crystal & symmetry & system & theory & calculated VBM–CBM gap [eV] & experiment \\
\hline
CdZn$_3$SeTe$_2$S & Pm, No. 6 & - & HSE06 & 1.34 & - \\
Cd$_3$HgS$_4$ & P$\bar{4}$3m, No. 215 & - & B3LYP & 1.88 & - \\
ilmenite-type zinc metasilicate & - & -0.75% strain applied along the [1$\bar{1}$00] axis & r²SCAN & 4.73 & - \\
manganese(II) metasilicate & R$\bar{3}$, No. 148 & +1.6% biaxial strain parallel to (0001) & HSE06 & 5.11 & - \\
BaAgSn & Imm2 & - & HSE06 & 0.00 & - \\
Ti3SeS5 & P31m & - & HSE06+D3(BJ) & 0.25 & - \\
ilmenite-type zinc metatitanate & - & +1.2% biaxial strain parallel to (0001) & HSE06 & 4.74 & unstrained ZnTiO3 (R-3): band gap 3.06 eV \\
In$_4$Ga$_2$As$_3$PSb$_2$ & P1, No. 1 & - & HSE06 & 0.37 & - \\
K2AgIrCl6 & P-3m1 & +1% uniaxial strain along [1-100] & rSCAN & 2.27 & - \\
pentafluorophosphorane & P6$_3$/mmc, No. 194 & at 0.5 gigapascals & r²SCAN+D3(BJ) & 8.59 & - \\
TiMo$_2$TaSi$_4$ & Pmm2, No. 25 & under uniaxial strain of +3% in the [010] direction, other dimensions fixed & HISS & 0.00 & - \\
KH2N & Cm & - & r²SCAN & 2.56 & - \\
FeRh$_2$In & P4/mmm, No. 123 & -1.5% strain applied along the [100] axis & HSE06 & 0.00 & - \\
MgAg$_2$Sn & P4/mmm, No. 123 & - & MS1 & 0.00 & - \\
GaAsSSe3 & P1 & - & PBE0 & 2.75 & - \\
MgNiCuZn & F$\bar{4}$3m, No. 216 & - & LDA & 0.00 & - \\